Computed values

* Y₃Cl₇ (P3m1): r2SCAN+D4 atomic volume 30.6 Å³ per atom